Relaxed structures from a DFT study of interstitial Cr in Ga3AlP4 (P-43m)

They can include metastable forms and reference structures, such as a clean host or a free molecule. Learned potentials proposed many of the starting structures, and made any amorphous part.

A periodic cell (Al12CrGa36P48, charge +2, atomic moments summing to 3.2 μB), relaxed in r2SCAN with forces of up to 0.12 eV/Å left:
97
Lattice="5.4595 10.9189 5.4595 5.4595 5.4595 -10.9189 -5.4595 10.9189 -5.4595" pbc="T T T"
Ga 0.007 13.663 -13.654
P 1.373 15.015 -12.286
P 4.081 23.209 -12.287
Al -0.036 16.342 -10.951
Ga 2.73 19.114 -11.032
Ga 2.744 8.178 -10.906
Al 0.007 10.914 -10.908
Al 5.456 10.913 -10.92
Ga 2.723 13.63 -10.927
P 4.095 9.555 -9.553
P 1.364 12.279 -9.552
P 4.107 14.985 -9.57
P 1.349 17.716 -9.57
P 4.118 20.492 -9.582
P -1.37 15.014 -9.544
P 6.83 23.209 -9.544
Ga 2.731 5.455 -8.185
Ga 0.01 8.177 -8.171
Ga 5.452 8.176 -8.203
Ga -2.737 10.923 -8.171
Ga 2.728 10.912 -8.188
Ga -0.011 13.63 -8.193
Ga 5.464 13.631 -8.184
Ga 2.723 16.259 -8.193
Cr 2.735 19.146 -8.178
Ga 5.574 19.122 -8.194
Ga 2.732 21.974 -8.188
P 6.806 9.569 -6.85
P 4.092 6.825 -6.825
P 1.364 9.555 -6.822
P -1.367 12.28 -6.819
P 4.092 12.28 -6.824
P 1.346 14.985 -6.809
P 6.825 15.013 -6.836
P 4.105 17.705 -6.813
P 1.334 20.494 -6.798
P 6.849 20.485 -6.806
P 4.114 23.223 -6.801
Al 0 5.456 -5.453
Ga -2.724 8.192 -5.462
Ga 2.714 8.177 -5.465
Al -5.457 10.916 -5.456
Al -0.004 10.913 -5.459
Al 5.452 10.915 -5.465
Ga -2.734 13.647 -5.463
Ga 2.732 13.632 -5.452
Ga 8.197 13.666 -5.463
Al -0.005 16.368 -5.457
Ga 2.721 2.744 -5.45
Al 5.495 16.344 -5.421
Ga 2.721 19.12 -5.342
P 1.358 6.823 -4.094
P -1.367 9.551 -4.097
P 4.068 9.569 -4.111
P -4.095 12.284 -4.1
P 1.359 12.28 -4.096
P 6.802 12.306 -4.113
P -1.369 15.01 -4.096
P 4.079 15.013 -4.091
P 9.553 15.015 -4.092
P 1.35 17.722 -4.072
P 6.827 17.742 -4.09
P 4.11 20.483 -4.067
Ga -0.006 2.732 -2.721
Ga -2.715 5.465 -2.733
Ga 2.71 5.453 -2.732
Ga -0.005 8.187 -2.732
Ga 5.344 8.196 -2.725
Ga -2.735 10.913 -2.747
Ga 2.711 10.923 -2.723
Ga 0.002 13.65 -2.741
Ga 5.453 13.667 -2.719
Ga 2.736 16.377 -2.71
Ga 0.002 19.116 -2.719
P 1.359 4.092 -1.365
P -1.361 6.822 -1.365
P 4.074 6.806 -1.352
P 1.36 9.552 -1.366
P -1.353 12.266 -1.384
P 4.087 12.291 -1.376
P 1.358 15.002 -1.357
P 6.824 15.016 -1.364
P 4.096 17.738 -1.356
P 1.363 20.471 -1.36
Ga 2.717 8.191 0.004
Al -0.001 10.91 -0.001
Al 5.414 10.984 0.045
Ga 2.737 13.657 0.005
Al 0.044 16.442 -0.041
P 1.361 6.822 1.36
P 4.1 9.543 1.361
P 1.384 12.263 1.353
P 6.832 12.29 1.373
P 4.096 15.011 1.367
Ga 2.733 5.465 2.714
Ga 2.747 10.917 2.739
P 4.099 12.279 4.099

A periodic cell (Al12CrGa36P48, charge +2, atomic moments summing to 3.3 μB), relaxed in r2SCAN:
97
Lattice="5.4595 10.9189 5.4595 5.4595 5.4595 -10.9189 -5.4595 10.9189 -5.4595" pbc="T T T"
Ga 2.708 16.38 -13.608
Ga 2.736 21.839 -13.641
P 4.078 12.269 -12.267
P 1.35 15.002 -12.266
Ga 2.744 13.663 -10.904
Al 0.007 16.405 -10.937
Ga 2.755 19.092 -10.916
P 4.181 9.474 -9.626
P 4.124 15.008 -9.561
P -1.443 15.075 -9.628
P 1.38 17.726 -9.553
P 4.101 20.462 -9.553
P 6.804 23.183 -9.558
P 1.371 12.28 -9.503
Ga 2.91 10.813 -8.299
Ga -0.18 13.73 -8.287
Ga 2.732 5.456 -8.19
Ga -0.015 8.219 -8.204
Ga 5.498 8.152 -8.167
Ga 5.509 13.663 -8.206
Ga 2.759 16.354 -8.21
Ga 0.024 19.09 -8.182
Ga 5.459 19.099 -8.19
Ga 2.75 21.825 -8.183
Ga 8.182 21.833 -8.195
Ga 5.458 24.561 -8.193
P 4.077 6.843 -6.825
P 6.845 9.538 -6.824
P 1.365 9.638 -6.82
P -1.401 12.269 -6.823
Cr 1.423 12.308 -6.838
P 4.154 12.282 -6.82
P 1.377 14.942 -6.833
P 6.844 15.019 -6.82
P 4.092 17.728 -6.825
P 1.371 20.47 -6.831
P 6.822 20.475 -6.822
P 4.114 23.196 -6.815
Al -0.002 5.458 -5.456
Ga 8.202 13.643 -5.457
Al -0.002 16.342 -5.452
Al 5.503 16.411 -5.472
Ga 2.722 19.095 -5.474
Ga 8.182 19.08 -5.498
Ga 2.744 8.219 -5.44
Al -0.154 10.83 -5.362
Al 5.507 10.895 -5.441
Ga -2.758 13.656 -5.447
Al 5.454 21.817 -5.445
Ga 2.916 13.753 -5.338
P 1.368 12.278 -4.164
P 1.351 6.851 -4.109
P 4.126 9.548 -4.091
P -4.091 12.259 -4.096
P 6.847 12.278 -4.089
P -1.379 15.005 -4.099
P 9.554 15.013 -4.091
P 1.365 17.727 -4.114
P 6.837 17.771 -4.079
P 4.073 20.472 -4.103
P -1.438 9.484 -4.024
P 4.187 15.091 -4.012
Ga 2.69 21.815 -2.75
Ga 2.707 5.498 -2.724
Ga 0.003 8.166 -2.692
Ga 2.751 10.899 -2.749
Ga 5.498 13.615 -2.699
Ga -0.007 13.659 -2.747
Ga 2.723 16.417 -2.701
Ga -0.007 19.091 -2.744
P 1.368 4.093 -1.389
P 4.119 6.805 -1.367
P 1.381 9.552 -1.377
P -1.339 12.274 -1.374
P 4.085 12.28 -1.374
P 1.373 15.005 -1.381
P 6.826 15.02 -1.362
P -1.359 17.738 -1.365
P 4.113 17.769 -1.352
P 1.351 20.458 -1.373
Al 0.036 5.471 -0.026
Ga 2.75 8.181 -0.009
Al 0.028 10.919 -0.007
Al 5.451 10.901 -0.015
Ga 2.729 13.645 0.001
Ga 8.16 13.614 -0.03
Al -0.006 16.357 -0.01
Ga 2.691 19.08 -0.007
Al -0.004 21.822 -0.003
P 1.383 6.819 1.355
P 4.098 9.545 1.355
P 1.37 12.284 1.366
P 6.804 12.278 1.351
P 4.09 15.017 1.36
Ga 2.74 10.912 2.716
Ga 5.451 13.646 2.719
P 4.105 12.269 4.082

A periodic cell (Al12CrGa36P48, atomic moments summing to 3.4 μB), relaxed in r2SCAN with forces of up to 0.15 eV/Å left:
97
Lattice="5.4595 10.9189 5.4595 5.4595 5.4595 -10.9189 -5.4595 10.9189 -5.4595" pbc="T T T"
P 1.358 17.749 -15.016
P 1.359 15.023 -12.298
P 4.091 23.203 -12.281
Ga 2.76 13.648 -11.008
Al 5.457 5.462 -10.916
Al 0.004 16.369 -10.913
Ga 2.728 19.104 -10.917
Al 5.454 21.835 -10.92
P 4.099 9.545 -9.559
P 1.336 12.281 -9.589
P -1.378 15.021 -9.557
P 4.151 15.053 -9.625
P 1.357 17.749 -9.559
P 4.09 20.473 -9.556
Ga 2.728 5.459 -8.189
Ga 5.46 8.178 -8.179
Ga 2.736 10.859 -8.181
Ga 8.185 10.915 -8.182
Ga 5.533 13.649 -8.217
Ga -0.082 13.65 -8.154
Cr 2.728 13.676 -8.189
Ga 2.728 16.415 -8.188
Ga 5.457 19.108 -8.193
Ga 2.727 21.833 -8.189
Ga 5.456 24.563 -8.195
P 4.098 6.817 -6.819
P 1.359 9.546 -6.818
P 6.821 9.555 -6.824
P -1.382 12.272 -6.802
P 4.127 12.277 -6.789
P 6.832 15.022 -6.824
P 1.298 15.055 -6.763
P 4.095 17.75 -6.822
P 1.36 20.474 -6.827
P 6.826 20.475 -6.828
P 4.09 23.206 -6.827
Al 0.002 5.462 -5.46
Ga 2.738 8.179 -5.458
Al -0.003 10.911 -5.456
Ga 8.192 13.645 -5.459
Ga -2.736 13.65 -5.452
Al 5.45 16.37 -5.467
Ga 2.723 19.108 -5.46
Ga 8.184 19.1 -5.461
Al 5.436 21.817 -5.482
Al 5.485 10.894 -5.432
Ga 2.703 13.648 -5.38
Al -0.037 16.42 -5.426
P 1.363 6.83 -4.102
P -1.368 9.554 -4.094
P 4.092 9.556 -4.096
P 1.343 12.276 -4.084
P 6.826 12.291 -4.091
P -1.374 15.024 -4.094
P 4.094 15.023 -4.084
P 9.551 15.017 -4.096
P 6.815 17.737 -4.102
P 1.36 17.759 -4.085
P 4.089 20.475 -4.092
Ga 2.723 5.466 -2.724
Ga 0.008 8.19 -2.735
Ga 5.458 8.186 -2.728
Ga -2.727 10.926 -2.735
Ga 2.734 10.915 -2.731
Ga 5.458 13.645 -2.723
Ga -0.008 13.656 -2.733
Ga 2.721 16.384 -2.722
Ga -0.008 19.113 -2.72
Ga 5.456 19.1 -2.732
Ga 2.721 21.835 -2.726
P 1.364 4.094 -1.367
P -1.343 6.811 -1.383
P 4.086 6.84 -1.367
P 1.364 9.563 -1.372
P -1.37 12.299 -1.371
P 4.095 12.285 -1.366
P 1.359 15.018 -1.366
P 6.823 15.017 -1.365
P 4.094 17.747 -1.361
P 1.358 20.477 -1.359
Al 0.001 5.45 -0.002
Ga 2.724 8.196 -0.004
Al 5.456 10.915 -0.002
Al 0.031 10.96 -0.036
Ga 8.182 13.644 0
Ga 2.736 13.654 -0.006
Ga 2.726 19.107 0.002
P 1.373 6.815 1.344
P 4.091 9.558 1.363
P 1.371 12.3 1.361
P 6.818 12.282 1.362
P 4.099 15.017 1.358
P 1.36 17.742 1.361
Ga 2.733 10.925 2.723
Ga 5.459 13.648 2.728
Ga 2.731 16.374 2.721
P 4.096 12.287 4.095

A periodic cell (Al6CrGa18P24, atomic moments summing to 3.5 μB), relaxed in r2SCAN with forces of up to 0.11 eV/Å left:
49
Lattice="-5.4595 -5.4595 5.4595 -5.4595 5.4595 5.4595 -5.4595 0 -10.9189" pbc="T T T"
P -9.524 -1.3 -6.785
P -6.82 1.393 -6.817
Al -5.462 0.006 -5.462
Ga -8.191 2.747 -5.462
Ga -8.191 -2.727 -5.444
P -9.563 -4.081 -4.093
P -6.841 -1.345 -4.093
P -9.565 1.404 -4.095
P -4.091 1.353 -4.096
Ga -10.935 -2.725 -2.748
Ga -5.501 -2.726 -2.736
Ga -8.188 0.048 -2.745
Ga -10.933 2.746 -2.726
Ga -2.862 -0.109 -2.608
P -6.834 -4.1 -1.354
P -15.014 -1.354 -1.356
P -9.598 -1.3 -1.406
P -12.303 1.391 -1.37
P -6.831 1.401 -1.374
P -9.571 4.107 -1.37
P -4.174 -1.405 -1.29
Ga -8.245 -2.588 -0.068
Al -10.941 0.045 0.006
Al -0.004 0.003 -0.001
Al -5.474 0.07 0.01
Ga -8.197 2.767 -0.003
Cr -6.87 -4.113 1.402
P -12.285 -1.345 1.352
P -6.829 -1.263 1.363
P -1.376 -1.345 1.373
P -9.568 1.398 1.363
P -4.092 1.404 1.367
P -6.83 4.149 1.363
Ga -10.928 -2.722 2.694
Ga -13.661 -0.002 2.732
Ga -2.721 0.046 2.722
Ga -8.196 0.057 2.725
Ga -5.467 2.766 2.732
Ga -5.41 -2.595 2.791
P -9.509 -1.391 4.034
P -6.831 -4.105 4.091
P -6.836 1.397 4.101
Al -10.833 -0.074 5.359
Ga -8.168 -2.718 5.457
Al -5.476 0.046 5.471
Ga -8.195 2.731 5.498
P -6.823 -1.345 6.817
P -9.584 1.358 6.828
Ga -8.205 0.004 8.193

A periodic cell (Al6CrGa18P24, atomic moments summing to 3.5 μB), relaxed in r2SCAN with forces of up to 0.15 eV/Å left:
49
Lattice="-5.4595 -5.4595 5.4595 -5.4595 5.4595 5.4595 -5.4595 0 -10.9189" pbc="T T T"
P -9.56 -1.381 -6.814
P -6.807 1.275 -6.803
P -9.544 4.084 -6.827
Ga -8.169 -2.735 -5.469
Al -5.439 -0.039 -5.434
Ga -8.244 2.584 -5.355
P -9.489 -4.186 -4.142
P -12.296 -1.371 -4.076
P -6.817 -1.391 -4.078
P -4.084 1.339 -4.081
P -12.284 4.077 -4.086
P -9.592 1.288 -4.031
Ga -10.794 -2.887 -2.792
Ga -8.169 -0.042 -2.692
Ga -2.725 -0.022 -2.726
Ga -10.927 2.725 -2.704
Ga -5.439 2.693 -2.716
Cr -12.375 -1.487 -1.505
P -4.097 -1.372 -1.359
P -12.285 1.322 -1.365
P -9.557 -1.394 -1.34
P -6.81 1.346 -1.347
P -9.537 4.064 -1.347
Ga -8.187 -2.762 0.018
Al -5.455 -0.017 0.019
Ga -8.164 2.709 0.009
Al -10.858 0.031 0.068
P -12.259 -1.401 1.369
P -6.836 -1.373 1.375
P -4.095 1.342 1.378
P -9.523 1.38 1.407
P -6.808 4.073 1.377
Ga -13.618 -0.051 2.747
Ga -2.738 -0.03 2.733
Ga -5.452 2.701 2.743
Ga -5.495 -2.718 2.758
Ga -8.185 -0.02 2.757
Ga -10.922 2.715 2.754
P -6.829 -4.117 4.103
P -9.549 -1.389 4.114
P -12.283 1.347 4.102
P -6.82 1.344 4.113
Ga -8.173 2.739 5.438
Al -5.468 5.42 5.447
Ga -8.188 -2.759 5.48
Al -10.933 -0.028 5.452
Al -5.475 -0.037 5.471
P -9.624 1.432 6.77
Ga -8.316 0.116 8.083

A periodic cell (Al12CrGa36P48, charge -1, atomic moments summing to 2.9 μB), relaxed in r2SCAN:
97
Lattice="5.4595 10.9189 5.4595 5.4595 5.4595 -10.9189 -5.4595 10.9189 -5.4595" pbc="T T T"
Ga 0 13.652 -13.65
P 1.361 15.026 -12.292
P 4.089 17.758 -12.282
P 4.091 23.205 -12.282
Ga 2.75 13.662 -10.977
Al 5.459 5.463 -10.915
Ga -2.73 13.646 -10.914
Al 0.01 16.372 -10.907
Ga 2.725 19.107 -10.912
Al 5.454 21.835 -10.92
P 4.105 9.537 -9.566
P 1.364 12.249 -9.57
P -1.368 15.021 -9.554
P 4.161 15.039 -9.63
P 4.09 20.479 -9.552
P 6.82 23.205 -9.557
P 1.368 17.741 -9.549
Ga 2.731 5.465 -8.184
Ga 5.466 8.183 -8.184
Ga 2.735 10.819 -8.187
Ga -2.729 10.918 -8.183
Ga 8.183 10.913 -8.187
Ga -0.041 13.665 -8.164
Cr 2.734 13.652 -8.177
Ga 5.52 13.663 -8.215
Ga 2.724 16.351 -8.189
Ga 0.001 19.105 -8.191
Ga 5.453 19.107 -8.186
Ga 2.727 21.843 -8.19
P 4.101 6.827 -6.815
P 1.354 9.54 -6.811
P 6.817 9.561 -6.821
P -1.369 12.282 -6.811
P 4.095 12.272 -6.812
P 6.828 15.028 -6.825
P 4.081 17.738 -6.83
P 1.361 20.48 -6.829
P 6.823 20.476 -6.827
P 4.095 23.208 -6.824
P 1.296 15.044 -6.739
Al 0 5.463 -5.457
Ga -2.73 8.196 -5.454
Ga 2.734 8.185 -5.452
Al 0.004 10.917 -5.456
Al 5.462 10.915 -5.454
Ga -2.729 13.654 -5.456
Ga 8.188 13.651 -5.464
Al 5.447 16.373 -5.469
Ga 2.725 19.109 -5.463
Ga 8.188 19.104 -5.464
Al 5.453 21.826 -5.462
Ga 2.709 13.671 -5.382
Al -0.027 16.403 -5.436
P 1.364 6.825 -4.096
P -1.366 9.563 -4.092
P 4.096 9.562 -4.097
P -4.096 12.288 -4.1
P 1.353 12.283 -4.086
P 6.819 12.296 -4.095
P -1.372 15.026 -4.093
P 4.093 15.034 -4.079
P 9.549 15.02 -4.096
P 6.816 17.743 -4.1
P 1.358 17.761 -4.087
P 4.091 20.474 -4.093
Ga 0 2.732 -2.726
Ga -2.726 5.457 -2.732
Ga 2.732 5.46 -2.725
Ga 0.004 8.191 -2.732
Ga -2.728 10.925 -2.728
Ga 2.727 10.91 -2.73
Ga -0.01 13.651 -2.735
Ga 5.456 13.654 -2.723
Ga 2.72 16.386 -2.719
Ga -0.003 19.117 -2.72
Ga 5.455 19.105 -2.725
P 1.365 4.1 -1.365
P -1.352 6.82 -1.373
P 4.092 6.839 -1.368
P 1.36 9.562 -1.367
P 4.095 12.286 -1.367
P 1.356 15.018 -1.368
P 6.825 15.019 -1.36
P 4.09 17.748 -1.356
P 1.36 20.483 -1.357
Al 0.001 5.454 0.001
Ga 2.724 8.194 -0.005
Al 0.02 10.942 -0.022
Al 5.455 10.915 -0.001
Ga 2.732 13.655 -0.005
P 1.369 6.822 1.35
P 4.089 9.558 1.363
P 1.367 12.3 1.363
P 6.818 12.284 1.365
P 4.097 15.016 1.36
Ga 2.73 10.921 2.723
P 4.095 12.284 4.093

A periodic cell (Al6CrGa18P24, charge -1, atomic moments summing to 3.1 μB), relaxed in r2SCAN:
49
Lattice="-5.4595 -5.4595 5.4595 -5.4595 5.4595 5.4595 -5.4595 0 -10.9189" pbc="T T T"
Ga -8.156 -0.045 -8.187
P -9.537 -1.388 -6.813
P -6.821 1.343 -6.821
Ga -8.155 -2.733 -5.459
Al -5.464 -0.025 -5.469
Ga -8.204 2.703 -5.46
Al -10.842 -5.378 -5.368
Al -10.907 -0.04 -5.44
P -12.288 -1.385 -4.075
P -6.804 -1.375 -4.086
P -9.547 1.331 -4.088
P -9.502 -4.054 -4.037
Ga -2.807 0.087 -2.816
Ga -10.929 -2.729 -2.702
Ga -13.653 -0.047 -2.683
Ga -8.182 -0.023 -2.728
Ga -10.915 2.698 -2.735
Ga -5.49 2.731 -2.713
P -9.556 -1.366 -1.356
P -4.079 -1.393 -1.365
P -12.279 1.341 -1.355
P -6.822 1.336 -1.361
P -9.556 4.079 -1.362
Ga -8.169 -2.726 -0.023
Al -10.922 -0.017 0.013
Al -5.454 -0.038 -0.022
Ga -8.195 2.699 0
P -9.594 -4.05 1.323
P -4.044 1.293 1.323
P -12.297 -1.375 1.367
P -6.816 -1.383 1.358
P -9.556 1.339 1.367
P -6.834 4.067 1.362
Ga -8.196 -0.034 2.721
Ga -5.398 2.576 2.653
Ga -10.907 2.702 2.738
Ga -5.469 -2.734 2.753
Ga -13.633 -0.024 2.758
P -6.81 -4.113 4.113
P -9.565 -1.383 4.095
P -12.272 1.34 4.11
P -6.819 1.279 4.105
Cr -6.838 4.056 4.073
P -4.14 4.073 4.126
Ga -8.173 -2.734 5.447
Al -10.933 -0.04 5.469
Ga -8.255 2.574 5.536
P -6.8 4.069 6.799
P -9.593 1.294 6.883

A periodic cell (Al6CrGa18P24, charge -1, atomic moments summing to 3.1 μB), relaxed in r2SCAN with forces of up to 0.20 eV/Å left:
49
Lattice="-5.4595 -5.4595 5.4595 -5.4595 5.4595 5.4595 -5.4595 0 -10.9189" pbc="T T T"
Ga -8.153 -0.018 -8.199
P -9.528 -1.371 -6.831
P -6.781 1.31 -6.819
Ga -8.132 -2.725 -5.486
Al -10.899 -0.02 -5.466
Al -5.424 -0.016 -5.44
Ga -8.188 2.626 -5.366
P -9.444 -4.182 -4.16
P -12.245 -1.371 -4.107
P -6.798 -1.374 -4.081
P -9.552 1.315 -4.059
P -12.239 4.09 -4.112
Ga -10.765 -2.894 -2.831
Ga -8.162 -0.028 -2.694
Ga -2.689 -0.015 -2.734
Ga -10.885 2.738 -2.724
Ga -5.412 2.697 -2.71
Cr -12.283 -1.443 -1.554
P -14.947 -1.375 -1.378
P -4.069 -1.354 -1.365
P -12.229 1.361 -1.366
P -9.559 -1.383 -1.348
P -6.794 1.348 -1.347
P -9.515 4.084 -1.348
Ga -8.172 -2.748 0.002
Al -16.336 -0.032 -0.039
Al -5.43 -0.007 0.013
Ga -8.134 2.733 0.006
Al -10.845 0.053 0.064
P -9.516 -4.114 1.377
P -12.218 -1.389 1.374
P -6.813 -1.358 1.364
P -4.053 1.349 1.36
P -9.492 1.395 1.4
P -6.77 4.089 1.373
Ga -5.461 -2.707 2.737
Ga -13.584 -0.046 2.747
Ga -10.894 2.735 2.745
Ga -5.401 2.712 2.733
Ga -8.156 -0.011 2.753
P -6.784 -4.111 4.087
P -9.517 -1.376 4.109
P -12.251 1.356 4.094
P -6.783 1.356 4.095
Al -10.899 -0.018 5.443
Ga -8.139 2.749 5.426
Ga -8.141 -2.75 5.465
P -9.578 1.434 6.762
Ga -8.243 0.134 8.079

A periodic cell (Al12CrGa36P48, charge +1, atomic moments summing to 3.7 μB), relaxed in r2SCAN:
97
Lattice="5.4595 10.9189 5.4595 5.4595 5.4595 -10.9189 -5.4595 10.9189 -5.4595" pbc="T T T"
P 1.352 15.027 -12.303
Ga 2.731 13.654 -11.004
Al -0.004 16.376 -10.921
Ga 2.738 19.112 -10.921
P 4.1 9.542 -9.564
P 1.325 12.254 -9.594
P -1.384 15.026 -9.565
P 4.131 15.06 -9.592
P 1.348 17.761 -9.57
P 4.094 20.477 -9.556
Ga 5.461 8.18 -8.187
Ga 2.733 10.843 -8.185
Ga 8.189 10.922 -8.18
Ga -0.084 13.653 -8.188
Cr 2.732 13.655 -8.191
Ga 5.545 13.656 -8.19
Ga 2.73 16.473 -8.188
Ga 5.463 19.111 -8.198
Ga 2.729 21.835 -8.189
Ga 5.453 24.563 -8.199
P 4.095 6.822 -6.824
P 1.353 9.543 -6.818
P 6.827 9.549 -6.829
P -1.377 12.276 -6.814
P 4.138 12.256 -6.782
P 6.84 15.029 -6.814
P 1.327 15.059 -6.79
P 4.109 17.76 -6.81
P 1.363 20.477 -6.824
P 6.826 20.472 -6.832
P 4.089 23.207 -6.829
Ga 2.732 8.181 -5.458
Al -0.004 10.915 -5.458
Ga 8.197 13.645 -5.455
Ga -2.739 13.652 -5.457
Al 5.462 16.378 -5.456
Ga 2.72 19.111 -5.455
Ga 8.184 19.099 -5.466
Al 5.42 21.801 -5.497
Al 5.5 10.881 -5.418
Ga 2.728 13.656 -5.374
Al -0.039 16.419 -5.419
P 1.36 6.826 -4.1
P 4.09 9.549 -4.092
P -1.368 9.557 -4.096
P -4.1 12.285 -4.1
P 1.35 12.277 -4.087
P 6.828 12.291 -4.09
P -1.377 15.017 -4.091
P 4.104 15.028 -4.078
P 9.552 15.018 -4.096
P 6.821 17.745 -4.098
P 1.361 17.752 -4.087
P 4.086 20.472 -4.091
Ga 2.719 5.466 -2.727
Ga 0.002 8.193 -2.738
Ga 5.456 8.193 -2.72
Ga -2.728 10.926 -2.739
Ga 2.738 10.922 -2.729
Ga 5.462 13.645 -2.72
Ga -0.002 13.66 -2.729
Ga 2.725 16.387 -2.72
Ga 8.186 16.378 -2.731
Ga -0.004 19.115 -2.722
Ga 5.452 19.099 -2.733
Ga 2.72 21.837 -2.732
P 1.362 4.097 -1.367
P -1.354 6.817 -1.377
P 4.086 6.831 -1.365
P 1.368 9.557 -1.376
P -1.365 12.291 -1.373
P 4.096 12.284 -1.363
P 1.364 15.017 -1.367
P 6.822 15.019 -1.366
P -1.363 17.744 -1.362
P 4.094 17.745 -1.36
P 1.365 20.476 -1.364
Al -0.001 5.455 -0.002
Ga 2.73 8.201 -0.001
Al 5.458 10.918 0.002
Al 0.04 10.96 -0.038
Ga 8.178 13.645 -0.006
Ga 2.736 13.656 -0.003
Al 0.001 16.377 0
Al 5.456 16.376 0
Ga 2.727 19.108 0
P 1.372 6.818 1.35
P 4.092 9.557 1.365
P 1.373 12.293 1.362
P 6.821 12.286 1.362
P 4.095 15.016 1.366
P 1.362 17.745 1.362
Ga 2.738 10.927 2.727
Ga 5.458 13.648 2.728
Ga 2.726 16.378 2.721
P 4.099 12.286 4.095
Al 5.458 10.916 5.457

A periodic cell (Al6CrGa18P24, charge +3, net moment 3 μB), relaxed in HSE06:
49
Lattice="-5.4595 -5.4595 5.4595 -5.4595 5.4595 5.4595 -5.4595 0 -10.9189" pbc="T T T"
P -6.702 -1.272 -9.422
Ga -8.184 0.03 -8.127
P -9.557 -1.368 -6.816
P -6.803 1.377 -6.788
P -9.546 4.089 -6.804
Ga -8.207 -2.756 -5.463
Al -10.922 -0.042 -5.411
Al -5.422 0.032 -5.448
Ga -8.184 2.714 -5.44
P -6.904 -1.275 -4.159
P -9.565 1.364 -4.09
P -9.501 -4.097 -4.031
P -12.239 -1.397 -4.044
P -4.07 1.359 -4.037
Ga -5.613 -2.595 -2.846
Ga -10.878 -2.748 -2.677
Ga -13.584 -0.051 -2.697
Ga -8.215 0.032 -2.691
Ga -2.719 -0.001 -2.675
Ga -10.857 2.708 -2.661
P -4.073 -1.456 -1.33
P -9.518 -1.368 -1.316
P -12.257 1.358 -1.33
P -6.798 1.355 -1.33
P -9.509 4.093 -1.3
Ga -8.18 -2.765 0.02
Al -16.311 0.032 0.027
Al -10.928 -0.043 0.043
Al -5.423 0.001 0.01
Ga -8.178 2.694 0.035
P -6.716 -1.46 1.307
P -12.278 -1.396 1.383
P -4.075 1.359 1.377
P -9.561 1.347 1.47
P -6.888 3.999 1.49
Ga -8.037 -0.168 2.62
Ga -10.926 -2.719 2.744
Ga -13.606 -0.052 2.742
Ga -5.425 -2.769 2.763
Ga -5.423 2.7 2.772
P -6.809 -4.106 4.13
P -9.539 -1.301 4.137
P -12.18 1.336 4.129
P -6.874 1.346 4.133
Cr -9.52 1.369 4.119
Ga -8.138 -2.718 5.517
Al -11.026 -0.151 5.638
Ga -8.003 2.865 5.655
P -9.507 1.339 6.782

A periodic cell (Al6CrGa18P24, charge +2, net moment 4 μB), relaxed in HSE06 with forces of up to 0.12 eV/Å left:
49
Lattice="-5.4595 -5.4595 5.4595 -5.4595 5.4595 5.4595 -5.4595 0 -10.9189" pbc="T T T"
P -6.809 1.347 -6.848
Ga -8.168 -2.608 -5.481
Al -5.45 0.013 -5.462
Ga -8.174 2.658 -5.478
P -9.588 -4.07 -4.087
P -6.792 -1.348 -4.088
P -9.538 1.348 -4.106
Ga -2.73 0.001 -2.75
Ga -10.842 2.789 -2.82
Ga -10.961 -2.669 -2.676
Ga -8.154 0.014 -2.736
Ga -5.366 2.68 -2.688
P -6.79 -4.064 -1.366
P -9.505 -1.366 -1.38
P -4.088 -1.345 -1.38
P -12.227 1.395 -1.402
P -6.811 1.38 -1.373
P -9.553 4.09 -1.351
Ga -8.153 -2.718 0.005
Al -10.785 0.022 -0.001
Al -5.443 0.01 -0.014
Al -0.104 0.016 -0.027
Cr -13.621 0.064 -0.003
Ga -8.156 2.739 -0.002
P -9.531 -4.091 1.33
P -4.077 1.377 1.342
P -6.812 4.121 1.347
P -12.235 -1.373 1.373
P -1.387 -1.369 1.354
P -6.8 -1.346 1.35
P -9.508 1.389 1.376
Ga -5.459 -2.72 2.708
Ga -8.155 0.003 2.719
Ga -2.739 0.011 2.708
Ga -10.887 2.741 2.72
Ga -5.508 2.687 2.662
Ga -13.602 -0.012 2.829
P -6.839 -4.071 4.054
P -9.535 -1.333 4.083
P -4.104 -1.346 4.064
P -6.816 1.374 4.097
P -4.122 4.088 4.065
Ga -8.193 -2.723 5.43
Al -10.906 0.006 5.445
Al -5.448 0.014 5.434
Ga -8.197 2.74 5.425
P -6.803 -1.368 6.784
P -9.559 1.391 6.796
Ga -8.205 -0.009 8.068

A periodic cell (Al6CrGa18P24, charge +1, net moment 5 μB), relaxed in HSE06:
49
Lattice="-5.4595 -5.4595 5.4595 -5.4595 5.4595 5.4595 -5.4595 0 -10.9189" pbc="T T T"
P -6.808 1.355 -6.844
Ga -8.174 -2.645 -5.474
Al -5.44 0.015 -5.466
Ga -8.174 2.674 -5.475
P -9.591 -4.043 -4.068
P -6.795 -1.342 -4.099
P -9.541 1.355 -4.104
Ga -10.857 2.793 -2.796
Ga -10.951 -2.666 -2.691
Ga -8.162 0.012 -2.737
Ga -2.716 0.001 -2.747
Ga -5.39 2.688 -2.693
P -6.792 -4.07 -1.369
P -9.518 -1.355 -1.374
P -4.081 -1.351 -1.382
P -12.217 1.417 -1.42
P -6.807 1.366 -1.366
P -9.539 4.105 -1.363
Ga -8.163 -2.72 -0.004
Cr -13.632 0.017 -0.016
Al -10.834 0.019 -0.008
Al -5.444 -0.004 -0.014
Al -0.055 0.02 -0.02
Ga -8.169 2.735 -0.014
P -9.526 -4.092 1.344
P -1.37 -1.356 1.346
P -4.08 1.367 1.337
P -6.815 4.111 1.338
P -12.217 -1.392 1.389
P -6.809 -1.351 1.354
P -9.524 1.386 1.365
Ga -5.452 -2.715 2.713
Ga -8.173 0.002 2.717
Ga -2.727 0.011 2.708
Ga -10.896 2.744 2.717
Ga -5.499 2.688 2.663
Ga -13.626 0.018 2.785
P -4.132 4.068 4.043
P -6.823 -4.074 4.065
P -9.534 -1.348 4.093
P -4.094 -1.342 4.071
P -6.821 1.368 4.086
Ga -8.179 -2.724 5.442
Al -10.904 0.009 5.446
Al -5.45 0.015 5.439
Ga -8.185 2.74 5.434
P -6.809 -1.356 6.794
P -9.555 1.39 6.8
Ga -8.182 0.018 8.105
